{"formula": "PtRhMo₄Nb₂", "sg": "Pmmm, no. 47", "xc": "DFT-PBEsol", "minimum optical phonon frequency ω_min at the Γ point (imaginary modes negative) [1/cm]": 59.60}
{"formula": "NiRh₂HgC", "sg": "P4/mmm, no. 123", "xc": "DFT-r2SCAN", "minimum optical phonon frequency ω_min at the Γ point (imaginary modes negative) [1/cm]": 79.89}